DFT results

[r²SCAN] MgCdBe2Se4 (P3m1): elastic constant C13 = 37.86 GPa, elastic constant C33 = 144.2 GPa, elastic constant C44 = 15.26 GPa, Poisson's ratio (Hill) = 0.332, polycrystalline P-wave velocity = 4.536 km/s, vt (polycrystal) = 2.275 km/s
[HSE] In2Ga2AsSb3 (R-3m): computed VBM–CBM gap = 0.0 eV
[GGA-PBEsol] LaLuCu2Ni2 (P-3m1), on the lattice of LaScCu2Ni2: computed VBM–CBM gap = 0.0 eV
[HSE] trigonal Zn2Mg2SSe3 (P3m1, trigonal): computed VBM–CBM gap = 2.9 eV